{"compound": "CuIr2Sr2", "space_group": "Immm", "method": "r2SCAN meta-GGA", "unscreened plasma energy of free electrons [eV]": 4.04, "least unscreened plasma energy over polarisations [eV]": 1.80, "lowest plasmon [eV]": 9.02, "sunlight absorbed by an opaque piece [%]": 50, "daylight through a 10 nm film [%]": 35, "width of hyperbolic range [eV]": 0.21}
{"compound": "WTbC2", "space_group": "Pnma", "method": "r2SCAN meta-GGA", "unscreened plasma energy of free electrons [eV]": 3.20, "least unscreened plasma energy over polarisations [eV]": 2.46, "lowest plasmon [eV]": 17.05, "sunlight absorbed by an opaque piece [%]": 50, "daylight through a 10 nm film [%]": 27, "width of hyperbolic range [eV]": 0.00}